Q: What does DFT (LDA) give for the (100) face of Au₈InSn₂ [C2/m, #12] (22.1 Å film) (remark: doubtful: it includes the strain energy of another functional's geometry)?
A: The surface energy σ is 0.98 J m⁻².

Q: What does DFT (r2SCAN) give for a neutral Ga-site vacancy (V_{Ga}) (site 2 of 5) in InGa₅PAs₅ [Pm, #6] (24-atom cell)?
A: The mean radial shift ⟨Δr⟩ of the defect's first neighbours (negative if inward) is -0.121 angstrom and the maximum displacement of a host atom from its unrelaxed position is 0.209 angstrom.

Task: estimate the r2SCAN+D3(BJ) result for Sb substituting for Se (site 3 of 3) in ZrSn2Se6 [P-3m1] (1 in 24) (remark: doubtful: the moment doesn't fit the electron count, so bands are partly filled on this k-mesh).
Answer: net μ_spin per cell 0.778 μB and largest on-site spin moment 0.200 μB

Task: estimate the PBEsol+DMFT result for a neutral F vacancy in Rb2CdNiF6 [Fm-3m] (30-atom cell) (remark: not the ground state).
Answer: max. long-lived d moment (PM state) 1.933 μB and largest instantaneous d-electron local moment 1.950 μB

Task: estimate the DFT (r2SCAN) result for Ga substituting for Ti in α-Ti [P63/mmc] (1 in 36).
Answer: unit-cell edge length a 2.927 angstrom, lattice parameter c 4.633 angstrom, mean dopant–neighbour distance over the 12 closest atoms 2.866 angstrom and change in average atomic volume -0.692 %

Task: estimate the hybrid DFT (HSE06) result for substitutional Zn on the Co site (Zn_{Co}) in AgCoF₄ [P2/m, #10] (1 in 4) (remark: doubtful: it includes the strain energy of another functional's geometry).
Answer: substitution energy 1.44 eV

Q: What does rMS-RPBEl give for substitutional Pb on the Ge site (Pb_{Ge}) in stannite copper cadmium germanium selenide [I4̄2m, #121] (1 in 8)?
A: The computed HOMO-LUMO gap is 0.000 eV.

Task: estimate the DFT (PBEsol) result for the (100) surface of LaPdGa2Si [Imm2] (12.5 Å film).
Answer: surface energy σ 1.29 J m⁻²

Q: What does hybrid DFT (HSE06) give for a neutral Ge-site vacancy (V_{Ge}) in La₃CrAl₃Ge₂ [P31m, #157] (27-atom cell, from the pure elements) (remark: doubtful: it includes the strain energy of another functional's geometry)?
A: The E_form is 2.29 eV.

Task: estimate the DFT (r2SCAN) result for TiV5W6 [Immm].
Answer: D(E) averaged from about 0.4 eV below to about 0.4 eV above E_F 0.958 states/eV per atom

Q: What does hybrid DFT (HSE06) give for ScGaNb₂O₈ [P1̄, #2]?
A: The computed energy gap is 4.88 eV.

Q: What does DD-RSH-CAM give for substitutional vanadium on the Zr site in K₂Ag₂ZrTe₄ [C222, #21] (1 in 4) (remark: doubtful: the step to a band edge, which was taken from another method's bands, may not hold here)?
A: The computed largest energy gap near the Fermi level is 1.845 eV and the computed HOMO-LUMO gap is 1.845 eV.

Task: estimate the DFT (PBEsol) result for a neutral Ni-site vacancy (V_{Ni}) in SrNi₂Si₂N [I4/mmm, #139] (30-atom cell).
Answer: D(E) averaged from about 0.4 eV below to about 0.4 eV above E_F 0.331 states/eV per atom

Task: estimate the DFT (PBEsol) result for Ba₄Si₃Ge₉ [Cm, #8].
Answer: ΔE_f -0.35 eV/atom

Q: What does hybrid DFT (HSE06) give for Au₇Ag₅ [C2/m, #12]?
A: The computed energy gap is 0.00 eV.

Q: What does MACE-MPA-0 (machine-learned potential) give for a neutral Pd-site vacancy (V_{Pd}) (next to 11 Au and 1 Pd) in Pd₃Au₈ [C2/m, #12] (33-atom cell, Au-rich)?
A: The E_form is 0.48 eV.

Task: estimate the DFT (PBEsol) result for Ir2CuPd [F222].
Answer: computed energy gap 0.00 eV

Q: What does PBEsol+DMFT give for the (110) face of ScTiIrNi [F4̄3m, #216] (6.6 Å film)?
A: The max. long-lived d moment (PM state) is 0.281 μB, the largest instantaneous d-electron local moment is 1.641 μB and the mass enhancement m*/m is 1.196.

Task: estimate the DFT (PBEsol) result for MgZn₂NiO₄ [Cmmm, #65].
Answer: net magnetic moment μ 0.25 μ_B/atom

Task: estimate the DFT (r2SCAN) result for ZrGaAl2 [I4/mmm].
Answer: D(E) averaged from about 0.4 eV below to about 0.4 eV above E_F 0.305 states/eV per atom

Q: What does DFT (r2SCAN) give for the (101̄1) face of CoNi [P3̄m1, #164] (6.2 Å film)?
A: The net magnetic moment μ is 1.35 μ_B/atom.

Task: estimate the DFT (r2SCAN) result for substitutional Sb on the Sn site (Sb_{Sn}) in ScRuPtSn [I4̄m2, #119] (1 in 8).
Answer: D(E) averaged from about 0.4 eV below to about 0.4 eV above E_F 0.285 states/eV per atom

Q: What does DFT (LDA) give for substitutional Fe on the Ni site (Fe_{Ni}) in Zr₂NiGe₂ [C2/m, #12] (1 in 6) (remark: doubtful: it includes the strain energy of another functional's geometry)?
A: The substitution energy is 0.62 eV.

Task: estimate the DFT (LDA) result for a thin film exposing the (112̄0) face of KScSe₂ (about 14 Å thick (on the ordered crystal's own axes), with Cs for the outermost K).
Answer: IP 3.64 eV